DFT results

amorphous Si3N4 with 4.3 F and 4.3 NH per nm², tricarbonyl(trimethylenemethane)ruthenium adsorbed, 1.16 nm² cell
functional: optB88-vdW//r2SCAN+rVV10
remark: not checked against measurements; one patch of a glass that a learned potential made; the slab has a lower form
molecular adsorption energy (negative if bound): -0.82 eV

methylated amorphous SiO2 (a model of SiOCH), with 2.8 Si-CH3 and 1.4 OH per nm², bis(ethylcyclopentadienyl)ruthenium adsorbed on a full inhibitor layer of bis(dimethylamino)dimethylsilane (bound by SiMe2(NMe2)2 + H* → SiC4H12N* + C2H7N; 0.7 per nm²), 1.45 nm² cell
functional: r2SCAN+rVV10
remark: not checked against measurements; one patch of a glass that a learned potential made; the slab may have a lower form
molecular adsorption energy (negative if bound): -0.76 eV

pristine TiN(100), pivalic acid adsorbed, 1.16 nm² cell
functional: optB88-vdW//r2SCAN+rVV10
remark: not checked against measurements
molecular adsorption energy (negative if bound): -1.25 eV

Ru (0001), bare, MoCl5 adsorbed on a full inhibitor layer of bis(dimethylamino)dimethylsilane (bound by SiMe2(NMe2)2 → SiC6H17N2* + ½ H2; 1.9 per nm²), less one molecule per cell,, 1.57 nm² cell
functional: r2SCAN+rVV10
remark: not checked against measurements
molecular adsorption energy (negative if bound): -6.20 eV

Mo (110), bare, (2,4-dimethylpentadienyl)(ethylcyclopentadienyl)ruthenium adsorbed, 1.12 nm² cell
functional: rev-vdW-DF2//r2SCAN+rVV10
remark: this method missed its lab check on desorption; crowded by its periodic images; the adsorbed molecule has a nearly broken bond
molecular adsorption energy (negative if bound): -3.53 eV

a-HfO₂ with an OH site density of 6.7 sites/nm², H2 adsorbed on a full inhibitor layer of aniline (bound by aniline + OH* → C6H6N* + H2O; 4.2 per nm²), 1.19 nm² cell
functional: optB88-vdW//r2SCAN+rVV10
remark: r2SCAN+rVV10 missed its lab check on layers' densities and losses; one patch of a glass that a learned potential made
molecular adsorption energy (negative if bound): -0.06 eV

W native oxide, modeled as a-WO₃ with 4.1 OH/nm², bis(2,4-dimethylpentadienyl)ruthenium adsorbed, 1.46 nm² cell
functional: optB88-vdW//r2SCAN+rVV10
remark: not checked against measurements; one patch of a glass that a learned potential made
molecular adsorption energy (negative if bound): -1.35 eV

Pt (111), bare, MoO2Cl2 adsorbed on a full inhibitor layer of ethanol (bound by EtOH → C2H5O* + ½ H2; 4.2 per nm²), 1.67 nm² cell
functional: rev-vdW-DF2//r2SCAN+rVV10
remark: not checked against measurements; the reference layer relaxed to a lower form
molecular adsorption energy (negative if bound): -0.36 eV

adsorbate-free amorphous Al₂O₃, HfCl4 adsorbed on a full inhibitor layer of (dimethylamino)trimethylsilane (bound by SiMe3(NMe2) → SiC4H12N* + CH3*; 0.9 per nm²), 1.11 nm² cell
functional: HSE06-D3(BJ)//r2SCAN+rVV10
remark: not checked against measurements; includes a rearrangement of the surface; one patch of a glass that a learned potential made
molecular adsorption energy (negative if bound): -2.68 eV

hydroxylated monoclinic ZrO2(-111), with 4.5 bridging OH per nm², HfCl4 adsorbed on a full inhibitor layer of aniline (bound by aniline + OH* → C6H6N* + H2O; 2.3 per nm²), 1.33 nm² cell
functional: r2SCAN+rVV10
remark: not checked against measurements; includes a rearrangement of the surface
molecular adsorption energy (negative if bound): -1.58 eV

bare W(110), bis(cyclopentadienyl)dimethylhafnium adsorbed on a full inhibitor layer of 3-hexyne (bound by hexyne → C6H9* + ½ H2; 3.4 per nm²), 1.48 nm² cell
functional: rev-vdW-DF2//r2SCAN+rVV10
remark: not checked against measurements
molecular adsorption energy (negative if bound): -0.52 eV

amorphous RuO₂ film on Ru(0001) bearing 3.8 OH/nm² (model of the native oxide on Ru), tetrakis(dimethylamido)hafnium adsorbed on a full inhibitor layer of acetic acid (bound by AcOH + OH* → C2H3O2* + H2O; 3.8 per nm²), 1.57 nm² cell
functional: rev-vdW-DF2//r2SCAN+rVV10
remark: not checked against measurements; its electronic state is in doubt; one patch of a glass that a learned potential made
molecular adsorption energy (negative if bound): -1.00 eV

AlN(0001) with 3/4 ML NH₂ and 1/4 ML NH₃ on the top-layer Al atoms, bis(cyclopentadienyl)dihydridomolybdenum adsorbed, 1.00 nm² cell
functional: r2SCAN+rVV10
remark: not checked against measurements; the polar slab has an unscreened field
molecular adsorption energy (negative if bound): -0.70 eV

a-InGaZnO₄ with an OH site density of 6.9 sites/nm², HfCl4 adsorbed on a full inhibitor layer of aniline (bound by aniline + OH* → C6H6N* + H2O; 4.3 per nm²), 1.16 nm² cell
functional: optB88-vdW//r2SCAN+rVV10
remark: not checked against measurements; one patch of a glass that a learned potential made; the slab has a lower form
molecular adsorption energy (negative if bound): -0.67 eV